Calculated properties

* rhombohedral AgAu$_{3}$Bi$_{2}$ (space group R$\bar{3}$m, #166): isotropic Eliashberg theory in PBEsol superconducting temperature by isotropic Eliashberg theory 0.4 K
* cubic Lu$_{2}$RuZn (space group Fm$\bar{3}$m, #225): isotropic Eliashberg theory in PBEsol superconducting temperature by isotropic Eliashberg theory 0.0 K
* cubic Mg$_{3}$GaN (space group Pm$\bar{3}$m, #221): isotropic Eliashberg theory in PBEsol superconducting temperature by isotropic Eliashberg theory 0.0 K
* NbBeZn (space group Imma): isotropic Eliashberg theory in PBEsol superconducting temperature by isotropic Eliashberg theory 0.0 K
* orthorhombic Sr$_{2}$ZnSi$_{3}$ (space group Imm2, #44): isotropic Eliashberg theory in PBEsol superconducting temperature by isotropic Eliashberg theory 0.9 K
* rhombohedral In$_{3}$Pb$_{4}$ (space group R$\bar{3}$m, #166): isotropic Eliashberg theory in PBEsol superconducting temperature by isotropic Eliashberg theory 3.7 K
* orthorhombic CaSn (space group Cmcm, #63): isotropic Eliashberg theory in PBEsol superconducting temperature by isotropic Eliashberg theory 0.2 K
* cubic Ti$_{4}$Re$_{3}$Al (space group Im$\bar{3}$m, #229): isotropic Eliashberg theory in PBEsol superconducting temperature by isotropic Eliashberg theory 2.4 K